Computed values

compound  space group  theory  transverse sound velocity v_t of the polycrystalline aggregate [km/s]  Debye characteristic temperature from elastic data [K]
Pd2P4S5O7  P1  DFT (PBEsol)  2.450  319.8